DFT results

detailed balance with unit sticking on optB88-vdW//rev-vdW-DF2 gives Al/Ir-terminated IrAl(110) with adsorbed CH<sub>3</sub>F (remark: the same calculation in rev-vdW-DF2 missed its lab check on binding energies) a log10 of the rate constant for desorption in s⁻¹ at 200 °C of 11.7, a log10 of the rate constant for desorption in s⁻¹ at 300 °C of 12.1 and a log10 of the rate constant for desorption in s⁻¹ at 400 °C of 12.4.
detailed balance with unit sticking on optB88-vdW//rev-vdW-DF2 gives cyclo[C(CH(CH3)2)CH2CH2C(CH3)CHCH] adsorbed on Ru(0001) (remark: the same calculation in rev-vdW-DF2 missed its lab check on binding energies) a log10 of the rate constant for desorption in s⁻¹ at 200 °C of -6.4, a log10 of the rate constant for desorption in s⁻¹ at 300 °C of -2.0 and a log10 of the rate constant for desorption in s⁻¹ at 400 °C of 1.1.
detailed balance with unit sticking on r²SCAN+rVV10//rev-vdW-DF2 gives SiCl<sub>2</sub>F<sub>2</sub> adsorption on Ni-terminated δ-Ni<sub>2</sub>Si(100), axes ordered b < a < c (remark: the same calculation in rev-vdW-DF2 missed its lab check on binding energies) a log10 of the rate constant for desorption in s⁻¹ at 200 °C of 7.0, a log10 of the rate constant for desorption in s⁻¹ at 300 °C of 8.6 and a log10 of the rate constant for desorption in s⁻¹ at 400 °C of 9.7.
detailed balance with unit sticking on rev-vdW-DF2 gives CH<sub>3</sub>F on Mo(111) (remark: this method missed its lab check on binding energies) a log10 of the rate constant for desorption in s⁻¹ at 200 °C of 10.8, a log10 of the rate constant for desorption in s⁻¹ at 300 °C of 11.3 and a log10 of the rate constant for desorption in s⁻¹ at 400 °C of 11.7.
detailed balance with unit sticking on rev-vdW-DF2 predicts that the CH<sub>2</sub>CH<sub>2</sub>CH<sub>2</sub>CH<sub>2</sub>CH<sub>2</sub> ring adsorbed on Al/Co-terminated CoAl(110) (remark: this method missed its lab check on binding energies) has a log10 of the rate constant for desorption in s⁻¹ at 200 °C of 10.8, a log10 of the rate constant for desorption in s⁻¹ at 300 °C of 11.8 and a log10 of the rate constant for desorption in s⁻¹ at 400 °C of 12.4.
detailed balance with unit sticking on rev-vdW-DF2 predicts that SiH3N(CH3)2 adsorbed on Co/Si-terminated CoSi(100) (remark: this method missed its lab check on binding energies; some starts fell apart, so it may be short-lived) has a log10 of the rate constant for desorption in s⁻¹ at 200 °C of -2.8, a log10 of the rate constant for desorption in s⁻¹ at 300 °C of 0.9 and a log10 of the rate constant for desorption in s⁻¹ at 400 °C of 3.4.
detailed balance with unit sticking on RPBE//rev-vdW-DF2 predicts that atomic F adsorbed on Si-terminated MnP-type RhSi(011) (axes b < a < c) (remark: the same calculation in rev-vdW-DF2 missed its lab check on binding energies) has a log10 of the rate constant for desorption in s⁻¹ at 200 °C of -39.0, a log10 of the rate constant for desorption in s⁻¹ at 300 °C of -29.7 and a log10 of the rate constant for desorption in s⁻¹ at 400 °C of -23.1.
detailed balance with unit sticking on optB88-vdW//rev-vdW-DF2 gives Al/Ni-terminated NiAl(110) with adsorbed CH<sub>3</sub>N(CH<sub>3</sub>)CHCH<sub>2</sub> (remark: the same calculation in rev-vdW-DF2 missed its lab check on binding energies) a log10 of the rate constant for desorption in s⁻¹ at 200 °C of 9.6, a log10 of the rate constant for desorption in s⁻¹ at 300 °C of 11.1 and a log10 of the rate constant for desorption in s⁻¹ at 400 °C of 12.2.
detailed balance with unit sticking on r²SCAN+rVV10//rev-vdW-DF2 predicts that HiPr-amd adsorbed on Co/Si-terminated CoSi2(110) (HiPr-amd: N,N'-diisopropylacetamidine) (remark: the same calculation in rev-vdW-DF2 missed its lab check on binding energies) has a log10 of the rate constant for desorption in s⁻¹ at 200 °C of -0.7, a log10 of the rate constant for desorption in s⁻¹ at 300 °C of 3.0 and a log10 of the rate constant for desorption in s⁻¹ at 400 °C of 5.5.
detailed balance with unit sticking on RPBE//rev-vdW-DF2 predicts that Al/Rh-terminated RhAl(110) with adsorbed SiO (remark: the same calculation in rev-vdW-DF2 missed its lab check on binding energies) has a log10 of the rate constant for desorption in s⁻¹ at 200 °C of -5.8, a log10 of the rate constant for desorption in s⁻¹ at 300 °C of -1.9 and a log10 of the rate constant for desorption in s⁻¹ at 400 °C of 0.8.
detailed balance with unit sticking on optB88-vdW//rev-vdW-DF2 predicts that SiH2Br2 adsorbed on Si-terminated tetragonal MoSi2(112) (remark: the same calculation in rev-vdW-DF2 missed its lab check on binding energies) has a log10 of the rate constant for desorption in s⁻¹ at 200 °C of 11.1, a log10 of the rate constant for desorption in s⁻¹ at 300 °C of 11.9 and a log10 of the rate constant for desorption in s⁻¹ at 400 °C of 12.5.
detailed balance with unit sticking on optB88-vdW//rev-vdW-DF2 predicts that the cyclo[C(CHCH<sub>3</sub>)CHCHCHCH] surface species on iridium (111) (remark: the same calculation in rev-vdW-DF2 missed its lab check on binding energies) has a log10 of the rate constant for desorption in s⁻¹ at 200 °C of -16.8, a log10 of the rate constant for desorption in s⁻¹ at 300 °C of -10.5 and a log10 of the rate constant for desorption in s⁻¹ at 400 °C of -6.0.